Simulation summary

Task: estimate the r²SCAN+rVV10 result for ordered W0.5Mo0.5Se0.5S1.5 (space group P3m1).
Answer: bulk modulus 57 GPa

Task: estimate the r²SCAN result for LaRhSi2 (space group Cmcm).
Answer: bulk modulus 120 GPa

Task: estimate the r²SCAN result for AuFeNi6 (space group P4/mmm).
Answer: bulk modulus 203 GPa

Q: What does r²SCAN give for IrNbRhRu (space group Pmmm)?
A: The bulk modulus is 301 GPa.

Task: estimate the r²SCAN+rVV10 result for C10H12Br4N2Pb (space group C2/m).
Answer: bulk modulus 19 GPa

Q: What does r²SCAN+rVV10 give for GeF2 (germanium(II) fluoride) (space group Pnma)?
A: The bulk modulus is 20 GPa.

Q: What does r²SCAN give for AgCa2Rh (space group P4/mmm)?
A: The bulk modulus is 54 GPa.

Q: What does r²SCAN give for S6ScY3 (space group P21/m)?
A: The bulk modulus is 80 GPa.